First-principles data

cubic K2SnBr6 (Fm-3m); r2SCAN; shear modulus of elasticity: 7 GPa; elastic modulus: 18 GPa
lithium hexafluoroniobate (#148); r2SCAN; shear modulus of elasticity: 18.6 GPa; elastic modulus: 37 GPa
Ga4Ni5 (#148), spin polarisation off; r2SCAN; shear modulus of elasticity: 35 GPa; elastic modulus: 100 GPa
V3ReB4 (Pmm2); PBE; shear modulus of elasticity: 218 GPa; elastic modulus: 525 GPa
GdYTi3N5 (R3m); r2SCAN; shear modulus of elasticity: 154 GPa; elastic modulus: 378 GPa
BaBiCs (#194); r²SCAN+rVV10; shear modulus of elasticity: 15.5 GPa; elastic modulus: 37.7 GPa
A15 Mo3Sn (Pm-3n); r2SCAN; shear modulus of elasticity: 111 GPa; elastic modulus: 286 GPa
hexagonal Laves phase Be2W; PBE; shear modulus of elasticity: 171.4 GPa; elastic modulus: 408 GPa
TiMo2Sn (P42/mmc); r2SCAN; shear modulus of elasticity: 87 GPa; elastic modulus: 226 GPa
LuNNbS (#186); PBE; shear modulus of elasticity: 99 GPa; elastic modulus: 246 GPa
AsLuRh (#189); r2SCAN; shear modulus of elasticity: 57 GPa; elastic modulus: 152 GPa
Ac2Al2BrO7V (#100); r²SCAN+U; shear modulus of elasticity: 38 GPa; elastic modulus: 103 GPa